Calculated properties

| formula | symmetry | case | method | remark | result |
|---|---|---|---|---|---|
| a-InGaZnO4 | - | 24 In atoms, pristine, quenched model 4 | r2SCAN | not checked against measurements; a learned potential made the glass | mean initial-state In 1s binding-energy shift (of the 12 bonded to 5 O, relative to the mean of all) 0.04 eV; mean initial-state In 1s binding-energy shift (of the 10 bonded to 6 O, relative to the mean of all) -0.09 eV |
| bare Cu(100) | - | (dimethylamino)trimethylsilane adsorbed, 1.01 nm² cell, gas at 10 Pa | transition-state theory on rev-vdW-DF2//r2SCAN+rVV10 | this method missed its lab check on desorption | log10 of the equilibrium fractional coverage by the intact molecule, ignoring reactions (250 °C) -6.9 |
| clean Ru(0001) | - | reaction Ru(tmm)(CO)3 → Ru(tmm)(CO)3* (between the inhibitors; Ru(tmm)(CO)3 = tricarbonyl(trimethylenemethane)ruthenium) at a full inhibitor layer of acetylacetone (enol) (bound by Hacac → C5H7O2* + ½ H2; 2.5 per nm²), less one molecule per cell,, surface cell area 1.57 nm², p = 10 Pa | transition-state theory on r2SCAN+rVV10 | not checked against measurements; from a constrained structure, not a true saddle; the top may be a constrained point on the way into the layer; with estimated vibrations | log10 of the prefactor of the reaction from the adsorbed state in s⁻¹ (250 °C) 12.8; log10 of the rate constant of the reaction from the adsorbed state in s⁻¹ (250 °C) 12.6 |
| Si(100)-(2×1) with H-Si-Si-H dimers versus OH-terminated amorphous SiO2 (4.1 groups/nm²) | - | initial uptake of MoCl5 after the inhibitor (dimethylamino)trimethylsilane (100 Pa; a layer with a one-molecule gap in each cell wherever it stays), 10 Pa precursor partial pressure | transition-state theory on HSE06-D3(BJ)//r2SCAN+rVV10 (no better than guessing on published processes) | r2SCAN+rVV10 missed its lab check on sticking probabilities; first steps on ideal surfaces, not a film's selectivity; one patch of a glass that a learned potential made; the slab has a lower form; this approach missed its lab check on selectivity | log10 of the uptake rate on H-terminated Si over that on SiO2 (250 °C) 4.9 |
| a single Mo adatom on bare NiSi(010), in the setting Pnma, whose b is the shortest axis | - | - | transition-state theory on RPBE with r2SCAN+rVV10's prefactor | the same calculation in r2SCAN+rVV10 missed its lab check on barriers; the thin slab distorts; the surface is metastable, as it has a lower form | rate per path of hopping in the easiest direction (25 °C) 1.8e-18 s⁻¹; rate per path of hopping in the easiest direction (100 °C) 2.6e-12 s⁻¹; rate per path of hopping in the easiest direction (250 °C) 2.7e-05 s⁻¹; rate per path of hopping in the easiest direction (400 °C) 0.21 s⁻¹ |
| β-Si3N4(0001) with surface densities of 6.0 nm⁻² for NH2 and 6.0 nm⁻² for NH | - | band of the symmetric N-H stretch of weakly hydrogen-bonded NH2 bonded to Si (the higher in wavenumber of 2 such; 3 modes per cell) at the reacting site after the step N-H* + MoCl5 → N-MoCl4* + HCl, 1.5 nm² supercell | PBEsol | the product may have lower forms | mean length of the stretching bonds 1.022 Å |
| interstitial O2 in amorphous In-Zn-O (In:Zn = 1:1) | - | at a site beside a void where it rests at charge 0 as a triplet O2 molecule, with O bonded to In at 2.60 Å, and O bonded to Zn at 2.29 Å, Zn at 2.40 Å, Fermi level at the conduction band minimum, against O2 gas | HSE06 | a learned potential made the glass; not checked against measurements, and a related check on crystals missed; without dispersion; one site in one model; includes a lasting rearrangement of the glass | formation energy (charge -1) 1.06 eV |
| gaseous Zn(acac)2 | - | name: bis(acetylacetonato)zinc | B2GP-PLYP-D3(BJ)//ωB97X-D3(BJ) | not checked against measurements | vertical ionization energy 8.51 eV; adiabatic ionization energy 8.00 eV; adiabatic electron affinity -0.03 eV; anion vertical detachment energy 0.30 eV |
| Σ5 (001) twist grain boundary in rock-salt TiC | - | - | PBEsol | not checked against measurements | grain boundary energy 1.680 J/m² |
| Rh | Fm-3m | O bound to a monovacancy, equilibrated vacancies, P_O2 = 1 bar, provided no compound phase forms | r2SCAN+rVV10 on rescaled r2SCAN geometries | not checked against measurements | log10 of the solubility in O atoms per host atom (100 °C) -22.4; log10 of the solubility in O atoms per host atom (400 °C) -14.1; log10 of the solubility in O atoms per host atom (800 °C) -10.1 |
| SiBr4 on Si-terminated h-MoSi2(10-11) | - | - | detailed balance with unit sticking on r2SCAN+rVV10//rev-vdW-DF2 | the same calculation in rev-vdW-DF2 missed its lab check on binding energies | log10 of the desorption rate constant in s⁻¹ (200 °C) 11.4; log10 of the desorption rate constant in s⁻¹ (300 °C) 12.2; log10 of the desorption rate constant in s⁻¹ (400 °C) 12.8 |
| 4H-SiC | - | pair made of B incorporated on the Si sublattice and a vacant C site (BSi–VC), 4H polytype, charge -1, C1 symmetry, local vibrational mode: the 2nd highest of 2, mostly of atoms other than the defect's B, in a phonon gap | HSE06 at r2SCAN's lattice | its lab check passed, but had no case like this | harmonic wavenumber 705 cm-1 |
| amorphous In2O3 | - | O atom (bonded to 4 In; 2.38 Å from the defect) at an O vacancy holding two H (charge 0; as two H on metals; the missing O was bonded to 4 In; nearest metals In at 2.0 Å, In at 2.2 Å, In at 2.3 Å, In at 2.6 Å and In at 3.7 Å) | HSE06 on r2SCAN geometries | such values missed their lab check; a learned potential made the glass | quadrupole coupling C_Q of ¹⁷O -3.06 MHz |
| excess hydrogen atom in a-TiN | - | single structural model, most stable position, neighboring titanium atoms at 1.85, 1.90 and 1.91 Å, no zero-point correction | PBEsol on rescaled r2SCAN geometries | not checked against measurements; a learned potential made the glass | solution energy at the most stable site (per atom, from H2 gas) -0.66 eV |
| outward diffusion of C at the Si-terminated IrSi(011) surface | - | axes b < a < c, 1.3 C atoms/nm², from its most stable site up to 2.15 Å deep to that on the surface | RPBE + harmonic transition-state theory on rescaled rev-vdW-DF2 geometries and vibrations | not checked against measurements; a whole plane shifted sideways, so it may depend on the slab's size | log10 of the rate constant in s⁻¹ (200 °C) 4.5; log10 of the rate constant in s⁻¹ (300 °C) 6.0; log10 of the rate constant in s⁻¹ (400 °C) 7.0 |
| Si(100)-(2×1), with one H on each dimer atom | - | tricarbonyl(trimethylenemethane)ruthenium adsorbed on a full inhibitor layer of butylphosphonic acid (bound by BuPO3H2 + H* → PC4H10O3* + H2; 5.1 per nm²), 1.18 nm² cell | r2SCAN+rVV10 | not checked against measurements | molecular adsorption energy (negative if bound) -0.46 eV |
| nonpolar orthorhombic Pbcn polymorph of HfO2 at an Pb cation fraction of 3.12% and a compensating O-vacancy site fraction of 1.56% | - | unstressed, disorder represented by a single Hf31PbO63 quasirandom cell | r2SCAN+rVV10 | not checked against measurements | shortest edge of the pseudocubic cell 4.910 Å; middle edge of the pseudocubic cell 5.209 Å; longest edge of the pseudocubic cell 5.708 Å |
| CF3C(O)CCOH on the (211) surface of iridium | - | - | RPBE//rev-vdW-DF2 | the same calculation in rev-vdW-DF2 missed its lab check on binding energies | harmonic free energy of adsorption at 10 Pa (200 °C) -1.11 eV; harmonic free energy of adsorption at 10 Pa (300 °C) -0.78 eV; harmonic free energy of adsorption at 10 Pa (400 °C) -0.46 eV |
| LaF3(0001) surface | - | reaction La* + 3 F* + 3 CH4(g) → La vacancy + La(CH3)3(g) + 3 HF(g) at a top La atom (originally bonded to 9 F), surface unit cell of 1.33 nm² | rev-vdW-DF2//r2SCAN+rVV10 | r2SCAN+rVV10 missed its lab check on which materials etch | overall reaction energy per atom removed 13.77 eV |
| (101) surface of α-cristobalite SiO2 with Si-CH3 groups at a coverage of 4.9 nm⁻² | - | C atom (in C5H8O2; bonded to 3 H and C; one of 2 alike) of reacted acetylacetone (enol) (turned into C6H11O2 (with CH3 from the slab, on Si)), adsorbed at an areal density of 0.61/nm² | r2SCAN+rVV10 | other products may be lower | bond length C-H 1.09 Å; bond length C-C 1.52 Å; height above the adsorbate-free surface's top heavy atom 0.8 Å |
| In-Ga-Zn oxide (amorphous, 3:1:1 metal atomic ratio) | - | O atom (bonded to 1 In, 1 Ga and 2 Zn at 1.91 to 2.32 Å), pristine, quenched model 2 | HSE06 on r2SCAN geometries | such values missed their lab check; a learned potential made the glass | quadrupole coupling C_Q of ¹⁷O -3.03 MHz |
| MgO | Fm-3m | pair made of N incorporated on the O sublattice and a vacant Mg site (NO–VMg), charge -2, spin 1/2, about C4v symmetry, nucleus: Mg with 5 O at 2.05 to 2.18 Å and 1 N at 2.09 Å, 2.09 Å from the atom with the most spin, mean of 4 alike | PBEsol on HSE06 geometries | - | quadrupole coupling eQVzz/h of ²⁵Mg -6.04 MHz; net spin on the atom (in its Voronoi cell) -0.001 electrons |
| gas-phase ion-pair formation e⁻ + GaMe2(OSiH3) → GaMe2⁺ + SiH3O⁻ + e⁻ | - | - | ωB97M-V//ωB97X-D3(BJ) | not checked against measurements | thermochemical threshold energy at 0 K 7.60 eV |
| clean Co(0001) | - | Mo(C6H6)2 adsorbed, 0.84 nm² surface unit cell | RPBE//r2SCAN+rVV10 | not checked against measurements; a structure isn't fully relaxed; crowded by its periodic images; the adsorbed molecule has a nearly broken bond | molecular adsorption energy (negative if bound) 0.58 eV |